* GeS, nitrogen replacing sulfur (NS) in a sheet, 3.7% N doping: DFT (LDA) (remark: doubtful: a missing or small moment may come from starting with too little spin, or none) work function 5.90 eV
* Ni3Sn intermetallic [No. 139], (100) surface plane, thickness t = 7.5 Å: DFT-HSE06 work function 4.58 eV
* Rh3Co7 intermetallic [No. 38], (110) surface plane, thickness t = 7.8 Å: DFT (LDA) work function 4.58 eV
* MoPAs (010) surface [No. 36], thickness t = 17.2 Å: DFT-PBEsol work function 4.79 eV
* BaSr2Mg2In2 intermetallic [No. 166], (11-20) surface plane, thickness t = 7.8 Å: DFT-PBEsol work function 3.03 eV
* MnFe3PtPd intermetallic, film with its surfaces parallel to the (110) planes, with a thickness of about 8 Å, orientation given in the ordered crystal's own axes: HSE12 (remark: doubtful) work function 4.64 eV
* LiCo6Ge6 [P6/mmm], (10-11) surface, 11.2 Å film: SOGGA work function 4.86 eV
* Ta3Mo5 intermetallic [No. 139], (100) surface plane, thickness t = 6.7 Å: DFT-HSE06 work function 4.73 eV